Calculated properties

Crystal; Symmetry; Theory; Remark; Result
InGa5Sb3BiAs2; Pm; r²SCAN; -; "ρ 5.832 g/cm³; average nearest-neighbor distance 2.574 Å; lattice constant a 6.052 Å; b-axis length 4.300 Å; lattice parameter c 12.99 Å; interaxial angle β in the conventional cell 90.09 °"
SnGeC8; Cm; r²SCAN; -; "ρ 5.588 g/cm³; average nearest-neighbor distance 1.652 Å; lattice constant a 14.89 Å; b-axis length 2.846 Å; lattice parameter c 4.184 Å; interaxial angle β in the conventional cell 105.6 °"
Ca4Pd3PtIn2; P1; r²SCAN; -; "ρ 6.574 g/cm³; average nearest-neighbor distance 2.828 Å; lattice constant a 5.715 Å; b-axis length 5.811 Å; lattice parameter c 8.150 Å; average bond length from Pt to its 10 closest atoms 2.993 Å"
Fe4Si7Ge; Imm2; r²SCAN; -; "ρ 4.621 g/cm³; average nearest-neighbor distance 2.221 Å; lattice constant a 5.614 Å; b-axis length 7.910 Å; lattice parameter c 7.972 Å; average bond length from Ge to its 3 closest atoms 2.277 Å"
Rb3K2CuAs2; R-3m; HSE; -; "ρ 3.402 g/cm³; average nearest-neighbor distance 3.070 Å; lattice constant a 5.866 Å; lattice parameter c 26.93 Å; mean nearest-neighbour (NN) separation for arsenic 2.345 Å"
Cs3RbIr2Cl2Br10; Pmm2; r²SCAN; -; "ρ 4.822 g/cm³; average nearest-neighbor distance 2.736 Å; lattice constant a 7.518 Å; b-axis length 7.543 Å; lattice parameter c 10.56 Å; average bond length from Cs to its 12 closest atoms 3.771 Å"
Pt6Ir4AlCo; Amm2; r²SCAN; not the ground state; "ρ 19.30 g/cm³; average nearest-neighbor distance 2.691 Å; lattice constant a 7.803 Å; b-axis length 3.857 Å; lattice parameter c 11.58 Å; average bond length from Al to its 12 closest atoms 2.723 Å"
Ru3CuNiAl5; Pm; r²SCAN; -; "ρ 7.204 g/cm³; average nearest-neighbor distance 2.526 Å; lattice constant a 6.484 Å; b-axis length 3.038 Å; lattice parameter c 6.558 Å; interaxial angle β in the conventional cell 91.04 °"
Sc8P4SeS3; Fmm2; r²SCAN; -; "ρ 3.671 g/cm³; average nearest-neighbor distance 2.599 Å; lattice constant a 7.484 Å; b-axis length 10.57 Å; lattice parameter c 15.06 Å; average bond length from Se to its 6 closest atoms 2.740 Å"
Zr3TiSe12; Cm; HSE06+D3; -; "ρ 5.585 g/cm³; average nearest-neighbor distance 2.500 Å; lattice constant a 10.74 Å; b-axis length 7.395 Å; lattice parameter c 10.38 Å; interaxial angle β in the conventional cell 113.7 °"
TaIrCuNi3; R3m; r²SCAN; -; "ρ 14.05 g/cm³; average nearest-neighbor distance 2.462 Å; lattice constant a 4.684 Å; lattice parameter c 11.44 Å; average bond length from Cu to its 6 closest atoms 2.337 Å; average bond length from Ni to its 6 closest atoms 2.340 Å"
Cs2CaI3Cl; Immm; HSE; -; "ρ 3.620 g/cm³; average nearest-neighbor distance 3.231 Å; lattice constant a 5.417 Å; b-axis length 6.185 Å; lattice parameter c 19.77 Å; mean nearest-neighbour (NN) separation for iodine 3.142 Å"
Hf4Se5S3; Pm; r²SCAN+D3(BJ); -; "ρ 6.806 g/cm³; average nearest-neighbor distance 2.592 Å; lattice constant a 6.411 Å; b-axis length 3.711 Å; lattice parameter c 12.56 Å; interaxial angle β in the conventional cell 100.3 °"
Sr2Ni5PdSn; Cm; r²SCAN; -; "ρ 7.313 g/cm³; average nearest-neighbor distance 2.546 Å; lattice constant a 9.993 Å; b-axis length 5.628 Å; lattice parameter c 5.868 Å; interaxial angle β in the conventional cell 107.3 °"
Rb5CuSb2; R-3m; HSE; -; "ρ 3.747 g/cm³; average nearest-neighbor distance 3.277 Å; lattice constant a 6.227 Å; lattice parameter c 29.08 Å; average bond length from Rb to its 8 closest atoms 3.866 Å"
MgCd3Zn2Te2Se4; Cm; HSE; -; "ρ 5.154 g/cm³; average nearest-neighbor distance 2.579 Å; lattice constant a 16.03 Å; b-axis length 4.324 Å; lattice parameter c 10.26 Å; interaxial angle β in the conventional cell 105.6 °"
Mo12Co3Ir; Fm-3; r²SCAN; -; "ρ 10.70 g/cm³; average nearest-neighbor distance 2.516 Å; lattice constant a 9.810 Å; average bond length from Ir to its 12 closest atoms 2.774 Å; average bond length from Co to its 12 closest atoms 2.731 Å"
Zn3HgGe2Te8; C2; GGA-PBEsol; -; "ρ 6.258 g/cm³; average nearest-neighbor distance 2.632 Å; lattice constant a 8.405 Å; b-axis length 11.73 Å; lattice parameter c 8.414 Å; interaxial angle β in the conventional cell 90.04 °"
Ca2LaPt2; I4/mmm; r²SCAN; -; "ρ 7.901 g/cm³; average nearest-neighbor distance 2.924 Å; average bond length from Ca to its 8 closest atoms 3.034 Å"
Ca3ZnCd3; Imm2; r²SCAN; -; "ρ 4.590 g/cm³; average nearest-neighbor distance 2.956 Å; lattice constant a 3.828 Å; b-axis length 4.873 Å; lattice parameter c 20.28 Å; average bond length from Zn to its 2 closest atoms 2.727 Å"
Cs3RbPb4Br12; Im-3m; HSE; -; "ρ 4.464 g/cm³; average nearest-neighbor distance 3.224 Å; lattice constant a 11.91 Å; average bond length from Cs to its 12 closest atoms 4.217 Å; average bond length from Rb to its 12 closest atoms 4.196 Å"
KNaTaNbO6; Pmmm; HSE; -; "ρ 5.776 g/cm³; average nearest-neighbor distance 2.141 Å; lattice constant a 3.959 Å; b-axis length 5.600 Å; lattice parameter c 5.602 Å; average bond length from Nb to its 6 closest atoms 1.978 Å"
Ba2Mn2Rh2As3P; C2; GGA-PBEsol; -; "ρ 7.127 g/cm³; average nearest-neighbor distance 2.512 Å; lattice constant a 5.669 Å; b-axis length 12.26 Å; lattice parameter c 5.674 Å; interaxial angle β in the conventional cell 90.26 °"
Ba2Na2SeSF2; Imma; HSE; -; "ρ 4.148 g/cm³; average nearest-neighbor distance 2.725 Å; lattice constant a 6.183 Å; b-axis length 6.183 Å; lattice parameter c 19.67 Å; average bond length from Se to its 4 closest atoms 2.864 Å"
BiSb7O12; P1; GGA-PBEsol; -; "ρ 6.573 g/cm³; average nearest-neighbor distance 2.048 Å; lattice constant a 5.601 Å; b-axis length 7.252 Å; lattice parameter c 8.353 Å; average bond length from Bi to its 5 closest atoms 2.336 Å"
Rh4Al9In3; P1; GGA-PBEsol; -; "ρ 6.157 g/cm³; average nearest-neighbor distance 2.551 Å; lattice constant a 4.787 Å; b-axis length 7.081 Å; lattice parameter c 7.951 Å; average bond length from In to its 12 closest atoms 2.926 Å"
Co2WSiGe; Cmcm; r²SCAN; -; "ρ 10.54 g/cm³; average nearest-neighbor distance 2.313 Å; lattice constant a 5.041 Å; b-axis length 10.01 Å; lattice parameter c 5.025 Å; average bond length from Si to its 5 closest atoms 2.220 Å"
AlSiO3; P-31m; HSE; -; "ρ 3.045 g/cm³; average nearest-neighbor distance 1.785 Å; lattice constant a 4.597 Å; lattice parameter c 6.141 Å; average bond length from Al to its 3 closest atoms 1.837 Å"
Zr3Ti5Au2Ag2; Imm2; r²SCAN; -; "ρ 8.322 g/cm³; average nearest-neighbor distance 2.879 Å; lattice constant a 4.364 Å; b-axis length 4.378 Å; lattice parameter c 23.45 Å; average bond length from Zr to its 12 closest atoms 3.001 Å"
Hf3ZrW2Si6C12; P31m; r²SCAN; -; "ρ 7.176 g/cm³; average nearest-neighbor distance 1.958 Å; lattice constant a 5.642 Å; lattice parameter c 10.97 Å; average bond length from Zr to its 4 closest atoms 2.198 Å; average bond length from W to its 4 closest atoms 1.997 Å"
Pb4Sn2S2TeSe3; Amm2; HSE; -; "ρ 7.010 g/cm³; average nearest-neighbor distance 2.839 Å; lattice constant a 6.112 Å; b-axis length 6.116 Å; lattice parameter c 18.95 Å; average bond length from Se to its 6 closest atoms 3.133 Å"
Ti2Ge; P-62m; r²SCAN; -; "ρ 5.726 g/cm³; average nearest-neighbor distance 2.613 Å; lattice constant a 6.935 Å; lattice parameter c 3.517 Å; average bond length from Ti to its 11 closest atoms 2.864 Å"